Within mBJ, Be4Te3O (Amm2) (remark: doubtful: so small a gap may close between the k-points) is found to have an optical absorption threshold at 10 per micron of 3.530 eV, an optical reflectivity at a wavelength of 589 nm of 22.03 %, a refractive index n (λ = 589 nm) of 2.765, an extinction coefficient at 589 nm of 0.097, a refractive index n (λ = 193 nm) of 2.245 and an extinction coefficient at 193 nm of 2.395.

Li2TiTeO6 (Fm-3m) was studied in mBEEF, where its optical absorption threshold at 10 per micron equals 3.655 eV, its optical reflectivity at a wavelength of 589 nm equals 14.23 %, its refractive index n (λ = 589 nm) equals 2.212, its extinction coefficient at 589 nm equals 0.000, its refractive index n (λ = 193 nm) equals 1.669 and its extinction coefficient at 193 nm equals 0.773.

CaMg2NP (P4/mmm) was studied in MN15, where its optical absorption threshold at 10 per micron equals 3.258 eV, its optical reflectivity at a wavelength of 589 nm equals 21.37 %, its refractive index n (λ = 589 nm) equals 2.720, its extinction coefficient at 589 nm equals 0.000, its refractive index n (λ = 193 nm) equals 2.970 and its extinction coefficient at 193 nm equals 1.963.

KCaSb (P4/nmm) was studied in r2SCAN, where its optical absorption threshold at 10 per micron equals 2.414 eV, its optical reflectivity at a wavelength of 589 nm equals 26.54 %, its refractive index n (λ = 589 nm) equals 3.123, its extinction coefficient at 589 nm equals 0.062, its refractive index n (λ = 193 nm) equals 0.984 and its extinction coefficient at 193 nm equals 1.108.

Within HSE06, MgSn2S2Se (I4/mmm) is found to have an optical absorption threshold at 10 per micron of 1.621 eV, an optical reflectivity at a wavelength of 589 nm of 37.99 %, a refractive index n (λ = 589 nm) of 4.009, an extinction coefficient at 589 nm of 0.877, a refractive index n (λ = 193 nm) of 1.617 and an extinction coefficient at 193 nm of 1.711.

Within HSE06, P3O4Br (P4/mmm) is found to have an optical absorption threshold at 10 per micron of 2.243 eV, an optical reflectivity at a wavelength of 589 nm of 29.71 %, a refractive index n (λ = 589 nm) of 3.356, an extinction coefficient at 589 nm of 0.352, a refractive index n (λ = 193 nm) of 2.397 and an extinction coefficient at 193 nm of 1.605.

KSrSb (P4/nmm) (in the KCaSb lattice) was studied in PBEsol, where its optical absorption threshold at 10 per micron equals 2.015 eV, its optical reflectivity at a wavelength of 589 nm equals 31.95 %, its refractive index n (λ = 589 nm) equals 3.497, its extinction coefficient at 589 nm equals 0.577, its refractive index n (λ = 193 nm) equals 0.872 and its extinction coefficient at 193 nm equals 1.023.

Within HSE06, CsRbMgSe2 (I-4m2) is found to have an optical absorption threshold at 10 per micron of 3.139 eV, an optical reflectivity at a wavelength of 589 nm of 14.68 %, a refractive index n (λ = 589 nm) of 2.242, an extinction coefficient at 589 nm of 0.003, a refractive index n (λ = 193 nm) of 1.602 and an extinction coefficient at 193 nm of 1.024.

CaAg2Se2 (I4/mmm) (on the lattice of SrAg2Se2) was studied in HSE06, where its optical absorption threshold at 10 per micron equals 2.279 eV, its optical reflectivity at a wavelength of 589 nm equals 27.55 %, its refractive index n (λ = 589 nm) equals 3.165, its extinction coefficient at 589 nm equals 0.359, its refractive index n (λ = 193 nm) equals 1.880 and its extinction coefficient at 193 nm equals 1.504.

lead bismuth oxyiodide (I4mm) was studied in HSE06, where its optical absorption threshold at 10 per micron equals 3.348 eV, its optical reflectivity at a wavelength of 589 nm equals 19.18 %, its refractive index n (λ = 589 nm) equals 2.558, its extinction coefficient at 589 nm equals 0.000, its refractive index n (λ = 193 nm) equals 2.179 and its extinction coefficient at 193 nm equals 1.882.

Within DD-r2SCANH, Ge6SiO8 (F-43m) is found to have an optical absorption threshold at 10 per micron of 5.058 eV, an optical reflectivity at a wavelength of 589 nm of 11.23 %, a refractive index n (λ = 589 nm) of 2.008, an extinction coefficient at 589 nm of 0.000, a refractive index n (λ = 193 nm) of 2.579 and an extinction coefficient at 193 nm of 0.878.

bismuth orthoniobate (C2) (in the BiVO4 lattice) was studied in PBEsol, where its optical absorption threshold at 10 per micron equals 4.036 eV, its optical reflectivity at a wavelength of 589 nm equals 18.53 %, its refractive index n (λ = 589 nm) equals 2.512, its extinction coefficient at 589 nm equals 0.000, its refractive index n (λ = 193 nm) equals 2.399 and its extinction coefficient at 193 nm equals 1.562.